At the r2SCAN with semicore states level, an O atom (bonded to 1 In, 2 Ga and 1 Zn at 1.88 to 2.49 Å) in amorphous In-Ga-Zn oxide (In:Ga:Zn = 4:1:1) (defect-free, quenched sample 2) (remark: such values missed their lab check; a learned potential made the glass) shows a ¹⁷O quadrupolar coupling constant C_Q of 4.73 MHz.
According to PBEsol on rescaled r2SCAN geometries, C bound to the Ni vacancy in Ni3Si [Pm-3m, #221] (C next to 5 Ni, including the vacancy's formation, C taken from diamond, removed Ni referred to the pure element) (remark: not checked against measurements) has a solution energy E_sol excluding zero-point energy of 2.62 eV.
At the HSE06 on r2SCAN+rVV10 geometries level, polar orthorhombic (Pca21) Hf0.5Zr0.5O2 with Ti on 3.12% of the cation sites (stress-free, one quasi-random Zr16Hf15TiO64 cell, uniform polarization reversal through the tetragonal structure) (remark: not checked against measurements) shows a ferroelectric switching barrier of 51.9 meV per formula unit.
At the HSE06-D3(BJ)//r2SCAN+rVV10 level, the reaction Al (adatom) + Si (top layer) → Al (top layer) + Si (adatom) (incorporation of an adatom) on clean Si(001)-2×1, strained by −1.5% in its plane (2.29 nm² cell) (remark: not checked against measurements) shows an E_inc (negative = favorable) of 0.04 eV.
According to transition-state theory on HSE06-D3(BJ)//r2SCAN+rVV10, the reaction Ru(tmm)(CO)3 → Ru(tmm)(CO)2* + CO (Ru(tmm)(CO)3 = tricarbonyl(trimethylenemethane)ruthenium) on H-passivated Si(100)-2×1 with each dimer atom bonded to one H (1.18 nm² cell, gas at 10 Pa) (remark: not checked against measurements; with estimated vibrations) has an Ea for desorption of the gaseous product (Arrhenius, 250 °C) of 0.16 eV and a log10 of the rate coefficient for desorption of the gaseous product in s⁻¹ at 250 °C of 11.1.
According to PBE0-D3(BJ) on r2SCAN+rVV10 geometries, the reaction Sc-O + H2O → Sc-OH + H-O of one molecule with one Sc-O bond in Sc2O3 (amorphous) (at one 2.31 Å bond picked as typical, with the attacked Sc bonded to 7 O, and the leaving O to 4 Sc at angles of 90°, 100° and 132° to the bond) (remark: not checked against measurements; a learned potential made the glass; other bonds change too; the search is unsure in glasses with a metal) has a reactant complex energy with respect to the isolated molecule and the empty glass of 0.72 eV.
At the HSE06 on r2SCAN geometries level, an O atom (bonded to 3 In and 1 Ga at 1.95 to 2.45 Å) in In-Ga-Zn oxide (amorphous, 2:1:1 metal atomic ratio) (defect-free, quenched sample 7) (remark: such values missed their lab check; a learned potential made the glass) shows a ¹⁷O quadrupolar coupling constant C_Q of 2.91 MHz.
At the RPBE level, Si at the Rh/SiO2 coincidence phase boundary, (111) plane of Rh against the O-terminated (0001) plane of α-quartz SiO2 (one solute atom per 0.81 nm², matched at 13:4 surface cells, rotated by 13.9°, SiO2 strained by -1.5% and -1.5%) (remark: not checked against measurements; an idealized interface, with no sites tried inside the SiO2; a lower, rearranged form isn't counted) shows a solute binding energy at the most stable site relative to a substitutional site in bulk Rh, negative if bound of -1.34 eV.
At the CCSD(T)//ωB97X-D3(BJ) level, the gas-phase dissociative electron attachment e⁻ + CrH → Cr⁻ + H (remark: not checked against measurements) shows a thermochemical threshold at 0 K of 1.59 eV.
According to DD-PBE0 on HSE06 geometries, a V_Al center in theta-Al2O3 [C2/m, #12] (charge -2, spin 1/2, on the Al site with 4 O at a mean 1.77 Å, about Cs symmetry, nucleus: Al with 6 O at 1.80 to 2.09 Å, part of the defect, 6.34 Å from the atom with the most spin) (remark: the isotropic part lacks core polarization) has a ²⁷Al isotropic hyperfine coupling constant of -0.03 MHz and an axial part b of the aluminum-27 hyperfine interaction (A∥ = A_iso + 2b) of 0.07 MHz.
At the r2SCAN + SOC level, Pd5TlSe [P4/mmm] (r2SCAN structure) shows a product of bulk resistivity and electron mean free path for current along a, with constant mean free path of 19.5 ×10⁻¹⁶ Ω m², a (ρ₀λ)_c, constant mean free path of 19.4 ×10⁻¹⁶ Ω m² and a resistivity times electron mean free path (same λ for all states, from the directional mean of the conductivity) of 19.5 ×10⁻¹⁶ Ω m².
At the B3LYP-D4/C-PCM with no outer waters level, aqueous [SbF(OH)2(H2O)] (seesaw, singlet) shows an internuclear distance between the most positively charged H and the O bonded to it of 0.971 Å, a zero-point energy correction of 132.7 kJ/mol and a co-ordination number of the antimony centre of 4.
At the RPBE//rev-vdW-DF2 level, the reaction Ta((CH3)3CN)* → Ta(CH3C(CH2)(CH3)N)* + H* on Si-terminated TaSi2(10-12) (remark: this method puts whole depositions too far uphill) shows an energy change of the surface reaction, each species adsorbed on its own of -0.02 eV.
According to transition-state theory with Eckart tunneling on ωB97M-V//ωB97X-D3(BJ), the gas-phase reaction MoO2Br2 + Si(OH)2(OSiH3)2 → MoO(OSi(OH)(OSiH3)2)(OH)Br2 (second reactant: a molecular model of a geminal silanol; surface modeled: silica) (remark: not checked against measurements) has a log10(k∞/cm³ molecule⁻¹ s⁻¹) at 100 °C of -25.9, a log10(k∞/cm³ molecule⁻¹ s⁻¹) at 200 °C of -24.2, a log10(k∞/cm³ molecule⁻¹ s⁻¹) at 300 °C of -23.0 and a log10(k∞/cm³ molecule⁻¹ s⁻¹) at 400 °C of -22.2.
According to PBEsol + Boltzmann transport with a constant relaxation time, WGe2 [Pnma] (r2SCAN structure, axes b < a < c) (remark: the same calculation in r2SCAN missed its lab check on Hall coefficients for a constant mean free path; a component's sign depends on the scattering that is assumed) has an ordinary Hall coefficient for B ∥ a and ωcτ ≪ 1 at 295 K (RH < 0 for electrons) of 3.52 ×10⁻¹⁰ m³/C, an ordinary Hall coefficient for B ∥ b and ωcτ ≪ 1 at 295 K (RH < 0 for electrons) of -54.6 ×10⁻¹⁰ m³/C, a low-field ordinary Hall coefficient RH at 295 K for B ∥ c of -21.2 ×10⁻¹⁰ m³/C and an ordinary ⟨RH⟩ (295 K, B → 0, orientation average) of -24.1 ×10⁻¹⁰ m³/C.
According to ωB97M-V//ωB97X-D3(BJ), gas-phase DEA with rearrangement of the fragment anion (e⁻ + Ga(OAc)3 → Ga(OAc)2⁻ + OAc) (remark: not checked against measurements) has a thermochemical threshold at 0 K of 2.29 eV.
At the DD-RSH-CAM level, Mo on Pb's site in tetragonal PbTiO3 [P4mm] (remark: this charge state isn't settled) shows a nearest-neighbour distance dNN of Mo (neighbour: O), charge +4 of 1.64 Å, a Mo off-site displacement, q = +4 of 0.88 Å, a nearest-neighbour distance dNN of Mo (neighbour: O), charge +3 of 1.64 Å, a Mo off-site displacement, q = +3 of 0.79 Å, a nearest-neighbour distance dNN of Mo (neighbour: O), charge +2 of 1.95 Å and a Mo off-site displacement, q = +2 of 0.53 Å.
At the HSE06 on r2SCAN geometries level, an O atom (bonded to 3 In and 1 Zn; 3.63 Å from the defect) at an O vacancy holding two H (charge +2; as one H on metal and a hydroxyl; the missing O was bonded to 1 In, 1 Ga and 2 Zn; nearest metals Ga at 1.8 Å, Zn at 2.1 Å, In at 2.3 Å, Zn at 2.5 Å and Zn at 3.3 Å) in a-InGaZnO4 (cooling rate 270 K/ps) (remark: such values missed their lab check; a learned potential made the glass) shows a ¹⁷O quadrupolar coupling constant C_Q of 2.04 MHz.
According to ωB97M-V without VV10//ωB97X-D3(BJ), gaseous Ti(iPr)Cl3 (name: trichloro(isopropyl)titanium) (remark: not checked against measurements) has a static electronic polarizability (αxx + αyy + αzz)/3 of 17.6 Å^3.
According to DD-RSH-CAM, a Mn_Si center in 3C-SiC [F-43m, #216] (remark: less sure for a partly filled d or f shell; this method missed its lab check) has an ε(+1/0) − Ev of 1.03 eV, an Ec − ε(+1/0) of 1.41 eV, an ε(0/-1) − Ev of 1.54 eV, an Ec − ε(0/-1) of 0.90 eV, an ε(-1/-2) − Ev of 2.07 eV and an Ec − ε(-1/-2) of 0.38 eV.
According to r2SCAN+rVV10, an inhibitor layer of 1-hexene (bound by BuCHCH2 → C6H11* + ½ H2) on bare Cu(111) surface (1.48 nm² cell, 0.7 molecules per nm²) has a projected vdW area of the molecules per unit surface area, overlaps counted once of 0.27, a maximum pinhole diameter of 8.4 Å and a mean h_top of the molecules, measured from the surface of 4.5 Å.
At the rev-vdW-DF2 level, H2* formation via H* + IrH* → H2* + Ir* on silicon-terminated IrSi(011) (axis convention b < a < c) (remark: this method puts whole depositions too far uphill) shows an energy change of the surface reaction, each species adsorbed on its own of 0.90 eV.
At the ωB97M-V/SMD//B3LYP-D4 level, the aqueous cleavage of the Si-C bond of Si(OH)3-CH2Cl (a cluster model of a low-k film, as made or after a plasma) by water (3 further explicit waters, in pure water, associative path) (remark: this method missed its lab check) shows an electronic complexation energy (reactant complex minus separated reactants) of -40.6 kJ/mol, an electronic energy of transition state 1 (silicon–oxygen bond formation) referenced to the infinitely separated reactants of 5.6 kJ/mol, an adduct-intermediate electronic energy measured from the reactants at infinite separation of -2.8 kJ/mol, an electronic energy change from the separated reactants to the second transition state, in which the Si–C bond is cleaved and 2 H transfers take place of 117.0 kJ/mol and an Eel(product complex) − Eel(separated reactants) of -132.2 kJ/mol.
According to ωB97M-V//ωB97X-D3(BJ), dissociative electron capture by gaseous RhF4 to give RhF3⁻ and atomic fluorine (remark: not checked against measurements; a ground state's spin is unsure) has a thermochemical threshold at 0 K of -1.18 eV.
At the r2SCAN + Landauer transport level, the (11-21)[1-100] symmetric tilt grain boundary in hcp Re (remark: this method missed its lab check) shows a specific resistance (resistance × area) of 0.955 fΩ m², an average probability of electron reflection of 52.4 % and a Landauer conductance divided by cross-sectional area of 0.5486 ×10¹⁵ S/m².
At the r2SCAN+rVV10 level, a 5-atom Ag cluster on single-layer hexagonal BN (lowest form found, unreacted with the surface) (remark: this method missed its lab check; the program warned about an electronic state) shows an Eb/n relative to isolated adatoms (positive = attractive) of 1.29 eV, a binding energy of one atom to the rest of the adsorbed cluster, relative to an isolated adatom (positive if bound) of 1.70 eV, an E_form per atom (vs. bulk metal) of 1.59 eV, a per-atom atomisation energy of the adsorbed cluster into gas-phase atoms, leaving the clean slab of 1.59 eV and an energy required to break up into separate 3- and 2-atom clusters on the surface of 1.88 eV.
According to rev-vdW-DF2, a 5-atom Ta cluster on monolayer MoS2 (lowest form found, unreacted with the surface) (remark: the same calculation in r2SCAN+rVV10 missed its lab check; a much lower form may have been missed; rests on an intact structure that is metastable against reacting with the surface) has an energy required to break up into separate 3- and 2-atom clusters on the surface of 4.81 eV.
According to PBE0-D3(BJ)//ωB97X-D3(BJ), the gas-phase dissociative ionization e⁻ + HfCpH → HfH⁺ + Cp + 2 e⁻ (remark: not checked against measurements; a ground state's spin is unsure; a structure keeps a stray imaginary mode) has a thermochemical threshold at 0 K of 11.37 eV.
At the r²SCAN level, a nearest-neighbor O_i–O_i pair in HfZrO4 [Pc, #7] (polar orthorhombic phase, Hf and Zr in alternate (001) planes, charge 0, on the O site with 2 Zr at 2.04 to 2.16 Å and 1 Hf at 2.13 Å) shows a Bader charge of one Zr atom 3.5 Å from the defect center of 2.65 e, a mean Bader charge per atom for 2 O atoms lying 3.6 Å from the defect center of -1.34 e, a Bader charge of one O atom 4.6 Å from the defect center of -1.34 e, a Bader charge of one O atom 4.7 Å from the defect center of -1.34 e and a Bader charge of one O atom 5.7 Å from the defect center of -1.34 e.
At the PBE0-D3(BJ)//ωB97X-D3(BJ) level, gaseous IrI4 (name: iridium tetraiodide) (remark: not checked against measurements; probably a little low, as the bonds to iodine come out too short) shows a vertical electron affinity EA_v of 3.23 eV.
At the GGA-PBEsol level, the L12 Al3Sc Σ5 (210)[001] symmetric tilt boundary with Mn replacing Sc (0.89 solute atoms per nm²) (remark: not checked against measurements) shows a most-stable-site segregation energy, bulk Al3Sc same-site reference, negative when bound of -0.36 eV.
According to LAK on r2SCAN geometries, an In atom (bonded to 6 O at 2.12 to 2.57 Å) in amorphous In-Ga-Zn oxide (In:Ga:Zn = 1:1:4) (defect-free, quenched sample 4) (remark: such values missed their lab check, which had only other elements; a learned potential made the glass) has a ¹¹⁵In C_Q of 236 MHz.